compound; case; method; remark; result
OH-terminated α-cristobalite SiO2(101) with 4.9 single Si-OH groups per nm²; "band of the Hf-O stretch of OH bonded to Hf and Zr (mixed with the skeletal bend at Zr bonded to three Cl and two O; one mode per cell) at the reacting site after the step Hf-O-H* + ZrCl4 → Hf-O-ZrCl3* + HCl (earlier: HfCl4 binds at O-H and loses Cl as HCl, then H2O replaces the grafted group's Cl with OH, releasing HCl (three times)), supercell cross-section 1.6 nm²"; rev-vdW-DF2; the product may have lower forms; mean length of the stretching bonds 2.078 Å
clean Ru(0001) surface; band of the symmetric N-C stretch of CH3 bonded to N (one mode per cell) at the reacting site before the step NMe2* → MeN=CH2* + H* (earlier: NMe2 is adsorbed alone), supercell cross-section 1.0 nm²; r²SCAN+rVV10; -; "mean length of the stretching bonds 1.464 Å; Cartesian force constant between the bond's two atoms (along the bond) 18.3 eV/Å²"
pristine β-Si3N4(0001); "band of the N-C stretch of CH2 bonded to C and N (mixed with the C-C stretch of CH3 bonded to C; the 3rd highest in wavenumber of 4 such; 2 modes per cell) at the reacting site after the step Hf(NEtMe)4 → Hf(NEtMe)3* + NEtMe*, supercell cross-section 1.5 nm²"; GGA-PBEsol; the product may have lower forms; mean length of the stretching bonds 1.466 Å
hydroxylated m-HfO2(-111) surface (OH coverage: 2.3 nm⁻² terminal, 2.3 nm⁻² bridging); "band of the antisymmetric Hf-O stretch of O bonded to three Hf and Mo (mixed with the Hf-O stretch of O bonded to Hf and Mo; Mo-O stretch of O bonded to three Hf and Mo; one mode per cell) at the reacting site before the step O-MoO2Cl* + H2O → O-MoO2(OH)* + HCl (earlier: MoO2Cl2 binds at O-H and loses Cl as HCl), supercell cross-section 1.3 nm²"; rev-vdW-DF2; -; mean length of the stretching bonds 2.170 Å
Si(100)-(2×1)-H phase with all dimers doubly occupied as H–Si–Si–H; band of the symmetric C-H stretch of CH3 bonded to C (6 modes per cell) at the reacting site after the step Si-H* + Mo(NtBu)2(NMe2)2 → Si-Mo(NtBu)2(NMe2)* + HNMe2, supercell cross-section 1.2 nm²; GGA-PBEsol; the product may have lower forms; mean length of the stretching bonds 1.103 Å
hydroxylated α-Al2O3(0001) with a bridging OH density of 15.3 nm⁻²; band of the symmetric C-H stretch of CH3 bonded to Si (3 modes per cell) at the reacting site before the step O-SiMe3* + AlMe3 → O-AlMe2* + SiMe4 (earlier: SiMe3(NMe2) binds at O-H and loses NMe2 as HNMe2), supercell cross-section 1.4 nm²; r²SCAN+rVV10; -; "mean length of the stretching bonds 1.095 Å; Cartesian force constant between the bond's two atoms (along the bond) 29.8 eV/Å²"